Crystal & Space group & Case & Theory & Volume [Å³ per atom] \\
\hline
CoRuSi4 & R-3m, No. 166 & pressurized to 5 GPa & MACE-MPA-0 (machine-learned potential) & 14 \\